Calculations on ZrHf3N (Immm) with r2SCAN yield a mean interband ε2 from 800 to 2500 nm of 41.
With r2SCAN+rVV10, we obtain for silver antimony selenide (C2/c) a mean electron effective mass of 0.33 electron masses.